Computed values

According to rev-vdW-DF2, the reaction Si2H6* → 2 SiH3* on Ru/Si-terminated CsCl-type RuSi(110) precovered with 3.1 PF3 per nm² (slab cell with a surface area of 0.97 nm²) (remark: not checked against measurements; an adsorbate has partly split; it may split as it lands) has an energy of reaction with all species adsorbed separately of -0.31 eV.